DFT results

Calculations on AgCoF6 (P-1) (temperature: 550) with r²SCAN+U (remark: without scattering by spins) yield a lattice thermal conductivity in its best direction at 550 K by the Boltzmann equation in r2SCAN+U of 3.02 W/(m K), a mean lattice thermal conductivity with one isotope of each element at 550 K by the Boltzmann equation in r2SCAN+U of 2.09 W/(m K), a lattice thermal conductivity along a at 550 K by the Boltzmann equation in r2SCAN+U of 2.30 W/(m K), a lattice thermal conductivity along b at 550 K by the Boltzmann equation in r2SCAN+U of 1.61 W/(m K) and a lattice thermal conductivity along c at 550 K by the Boltzmann equation in r2SCAN+U of 3.00 W/(m K).